Computed values

Q: What does rev-vdW-DF2 give for the band of the Si-N stretch of NH2 bonded to Si (mixed with the motion of the slab's own bonds; 2 modes per cell) at the reacting site before the step N-MoF5* + NH3 → N-MoF4(NH2)* + HF (earlier: MoF6 binds at N-H and loses F as HF; one surface proton had also moved) on (0001) surface of β-Si₃N₄ bearing 6.0 NH₂ and 6.0 NH per square nanometer (slab model with a cell area of 1.5 nm²) (remark: not checked against measurements)?
A: The infrared intensity (per cell, field normal to the surface) is 21 km/mol.

Task: estimate the PBE0-D3(BJ)/SMD//B3LYP-D4 with no outer waters result for the aqueous equilibrium [Sn(H2O)5]²⁺ + C6H4O2²⁻ ⇌ [Sn(C6H4O2)(H2O)2] + 3 H2O (ligand, in any protonation state: catecholate) (remark: the same calculation in ωB97M-V/SMD missed its lab check; the method's mean absolute error on like measurements is 8.8 log units).
Answer: log10 of the binding constant at 25 °C 39.3

Task: estimate the r2SCAN on HSE06 geometries result for C on N's site in BN (F-43m) (charge 0, spin 1/2, about C3v symmetry, nucleus: B with 3 N at 1.53 to 1.54 Å and 1 C at 1.74 Å, 1.74 Å from the atom with the most spin).
Answer: quadrupole coupling eQVzz/h of ¹¹B 1.01 MHz and net spin on the atom (in its Voronoi cell) 0.140 electrons

Task: estimate the r2SCAN+rVV10 result for the reaction Mo(CO)6 → Mo(CO)5* + CO* at a full inhibitor layer of benzenethiol (bound by PhSH → C6H5* + S* + ½ H2; 2.0 per nm²) on bare Mo(110) (1.54 nm² cell).
Answer: Bader charge of the reacting C atom at the transition state 0.17 e

Q: What does DD-r2SCAN give for a Li_Al center in wurtzite AlN (most favourable atomic arrangement for each defect charge) (remark: not checked against measurements)?
A: The transition level above valence band (-1/-2) is 2.35 eV, the pressure coefficient of the transition level's height above the valence band (-1/-2) is 2 meV/GPa and the pressure coefficient of the transition level's depth below the conduction band (-1/-2) is 42 meV/GPa.

Task: estimate the HSE06-D3(BJ)//r2SCAN+rVV10 result for an inhibitor layer of ethanol (bound by EtOH + OH* → C2H5O* + H2O) on amorphous HfO₂ with 6.7 OH/nm² (1.19 nm² periodic slab model) (remark: r2SCAN+rVV10 missed its lab check on layers' densities and losses; one patch of a glass that a learned potential made).
Answer: saturation coverage (until sites run out or further molecules gain over 0.7 eV less than the first) 5.9 molecules per nm²

Task: estimate the rev-vdW-DF2 result for the CHCC(C)CHCHC* + O* → CCHCHC(C)CC* + OH* step on the (211) surface of Ir.
Answer: C-H distance in the transition state (breaking bond) 1.50 Å, H-O distance in the transition state (forming bond) 1.14 Å, magnitude of the transition state's imaginary frequency (rigid slab) 1096 cm-1, net Bader charge on the adsorbate in the transition state -1.39 e and zero-point correction to the forward barrier -0.11 eV

Q: What does r2SCAN+rVV10//rev-vdW-DF2 give for the reaction Ru(acac)3(g) + 3 HCHO(g) → Ru(s) + 27/4 C2H4(g) + 9/2 CO2(g) (acac: acetylacetonate) (remark: this method missed its lab check, putting depositions too far uphill)?
A: The electronic reaction energy is 1.37 eV, the reaction free energy with each gas at 1 bar (200 °C) is -4.20 eV, the reaction free energy with each gas at 1 bar (300 °C) is -5.28 eV and the reaction free energy with each gas at 1 bar (400 °C) is -6.34 eV.

Q: What does transition-state theory on HSE06-D3(BJ)//r2SCAN+rVV10 with a ωB97M-V cluster correction give for the etch step (*O)SiF3 + HF(g) → *OH + SiF4(g) (HF breaking the last Si-O back bond, with a neighbouring group of the surface as the proton's relay; once the site has reacted with 2 HF) on amorphous SiO₂ with a free OH density of 1.4 nm⁻² (Si site, reactant r(Si-F) = 1.56, 1.57, 1.58 Å and r(Si-O) = 1.59 Å, rupture of the 1.59 Å bond, A_cell = 1.45 nm²) (remark: r2SCAN+rVV10 missed its lab check on barriers; a lower path may exist; one patch of a glass that a learned potential made; one site of one small amorphous model; the surface is metastable, as it has a lower form)?
A: The log10 of the rate of crossing the barrier in s⁻¹ (from the gas at 1 Torr, per free site, 25 °C) is -24.6, the log10 of the rate of crossing the barrier in s⁻¹ (from the gas at 1 Torr, per free site, 250 °C) is -13.1, the log10 of the rate of crossing the barrier in s⁻¹ (from the gas at 1 Torr, per free site, 600 °C) is -6.9, the log10 of the rate constant of crossing the barrier in s⁻¹ (from the adsorbed state, 25 °C) is -20.9, the log10 of the rate constant of crossing the barrier in s⁻¹ (from the adsorbed state, 250 °C) is -6.8 and the log10 of the rate constant of crossing the barrier in s⁻¹ (from the adsorbed state, 600 °C) is 0.7.

Q: What does LAK on r2SCAN geometries give for a Zn atom (bonded to 4 O; 2.68 Å from the defect) at interstitial H (charge -1; as a hydroxyl; nearest metals In at 2.5 Å, Zn at 2.7 Å, In at 2.7 Å, In at 2.8 Å and In at 3.1 Å) in amorphous In-Ga-Zn oxide (In:Ga:Zn = 3:1:1) (remark: such values missed their lab check; a learned potential made the glass; it may ionize in a larger cell; metals trap two of the electrons, and in HSE06 such forms are almost never as stable as charge +1; includes a lasting rearrangement of the glass)?
A: The quadrupole coupling C_Q of ⁶⁷Zn is 21.0 MHz.

Task: estimate the RPBE result for rock-salt SnP (Fm-3m) (remark: not checked against measurements).
Answer: electron-phonon coupling constant λ 0.600, transport electron-phonon coupling constant λ_tr 0.692 and logarithmic average phonon energy ω_log 17.8 meV

Task: estimate the HSE result for Cr on Ga's site in wurtzite GaN (P63mc) (in its lowest form at each charge) (remark: not checked against measurements).
Answer: lowest principal value of the elastic dipole (positive if it expands the crystal) (charge -1, Fermi level at the valence band top) 4.5 eV, middle principal value of the elastic dipole (positive if it expands the crystal) (charge -1, Fermi level at the valence band top) 5.7 eV and highest principal value of the elastic dipole (positive if it expands the crystal) (charge -1, Fermi level at the valence band top) 5.7 eV